At the WC level, half-Heusler CoZrSb (F4̄3m) shows a V/N of 18.2 Å³ per atom.